With transition-state theory on r2SCAN+rVV10, we obtain for the reaction Sn-O + CH3OH → Sn-OCH3 + H-O of one molecule with one Sn-O bond in amorphous SnO2 (at one 1.92 Å bond picked for a low transition state, with the attacked Sn bonded to 6 O, and the leaving O to 2 Sn at an angle of 140° to the bond) (remark: not checked against measurements; a learned potential made the glass; other bonds change too; may be several orders of magnitude too high; the search is unsure in glasses with a metal; rough, as the saddle's unstable mode wasn't resolved; the attacked bond doesn't fully break; no tunnelling or back reaction) a base-10 logarithm of the per-bond reaction rate in s⁻¹ under equilibrium with the gas phase (p = 1 bar, T = 25 °C) of -17.5. With transition-state theory on r2SCAN+rVV10, we obtain for the reaction Mg-O + NH3 → Mg-NH2 + H-O of one molecule with one Mg-O bond in amorphous CaMgSi2O6 (at one 1.96 Å bond picked as typical, with the attacked Mg bonded to 4 O, and the leaving O to 1 Si, 1 Mg and 1 Ca at angles of 104° and 127° to the bond) (remark: not checked against measurements; a learned potential made the glass; other bonds change too; may be several orders of magnitude too high; the search is unsure in glasses with a metal; the attacked bond doesn't fully break; no tunnelling or back reaction) a base-10 logarithm of the per-bond reaction rate in s⁻¹ under equilibrium with the gas phase (p = 1 bar, T = 25 °C) of -24.4.